First-principles data

LDA run on L10 VIr in P4/mmm, (101) surface, 4.4 Å film (remark: doubtful: it includes the strain energy of another functional's geometry) finished: γ_surf = 3.04 J m-2
DD-r2SCANH run on HCrO2 in Cc, No. 9, neutral interstitial oxygen (O(i)), 32-atom host supercell finished: calculated largest gap near E_F = 3.921 eV, calculated HOMO-LUMO gap = 3.921 eV, total spin moment per cell = 0.000 Bohr magnetons, largest local magnetic moment (spin contribution) = 2.889 Bohr magnetons [expt.: HCrO2 (phase not stated): optical gap = 3.0 eV (n-type inner layer of passive film on Cr, pH 8.5 buffer, photocurrent spectroscopy)]
r2SCAN+SOC run on Nb5W2 (100) in I4/mmm, No. 139, slab thickness = 8.0 Å (remark: doubtful: it includes the strain energy of another functional's geometry) finished: γ_surf = 2.95 J m-2
rev-vdW-DF2 run on Sc3Ru2IrAl3 in P-62m, No. 189 (remark: doubtful: it includes the strain energy of another functional's geometry) finished: formation energy from the elements = -0.70 eV atom⁻¹
r2SCAN+D3(BJ)-ATM run on Bi2Si3O9 in P63/m, No. 176, mercury substitutional on bismuth (Hg(Bi)), 1/4 substitution finished: total spin moment per cell = 1 Bohr magnetons, largest local magnetic moment (spin contribution) = 0.149 Bohr magnetons
PBEsol run on Sc5Se8 in C2/m, No. 12, neutral interstitial scandium (Sc(i)), 26-atom host supercell finished: DOS within ~0.4 eV of E_F = 0.265 states/eV per atom
r²SCAN run on Hg3Zn3S4Se2 in Pmm2, No. 25, antimony substitutional on sulfur (Sb(S)) (site 1 of 4), 1/8 substitution finished: a-axis lattice constant = 4.045 Å, cell length b = 4.074 Å, length of lattice vector c = 17.73 Å, doped-site bond distance d_avg, averaged over the 4 nearest neighbours = 2.578 Å, relative change in volume per atom = 3.070 %
r²SCAN run on Pd6Ga6AlCd2 in R-3, No. 148 finished: formation energy from the elements = -0.51 eV atom⁻¹